Computed values

Task: estimate the HSE06 on r2SCAN geometries result for an H atom (of a hydroxyl; nearest O at 0.983 and 1.83 Å; its O has In at 2.08 Å (which has 5 O), In at 2.21 Å (6 O)) at interstitial H (charge -1; as a hydroxyl; nearest metals In at 2.5 Å, In at 2.8 Å, In at 2.8 Å, Ga at 2.8 Å and Zn at 2.9 Å) in amorphous In-Ga-Zn oxide (In:Ga:Zn = 10:1:1) (remark: such values missed their lab check, which had only other elements; a learned potential made the glass; it may ionize in a larger cell; metals trap two of the electrons, and in HSE06 such forms are almost never as stable as charge +1; includes a lasting rearrangement of the glass).
Answer: ²H QCC (C_Q) 0.239 MHz and asymmetry parameter of the nuclear quadrupole interaction 0.07